DFT results

When Nb4VTl [Amm2] is calculated with r²SCAN, the density of states within about 0.4 eV of the Fermi level is 0.878 states/eV per atom and the energy of mixing from V5Tl and Nb5Tl in the Cmmm structure is 40.71 meV/atom.